crystal	case	functional	remark	intensity-weighted ⟨ν̃_harm⟩ [cm-1]
α-cristobalite SiO2(101) with 4.9 single silanols per nm²	band of the bend of CH bonded to two C and Hf (the 4th highest in wavenumber of 5 such; 2 modes per cell) at the reacting site before the step O-Hf(C5H5)(OH)2* + H2O → O-Hf(OH)3* + CpH (earlier: HfCp(NMe2)3 binds at O-H and loses NMe2 as HNMe2, then H2O replaces the grafted group's NMe2 with OH, releasing HNMe2 (twice)), 1.6 nm² cell	DFT-PBEsol	such values missed their lab check in r2SCAN+rVV10	883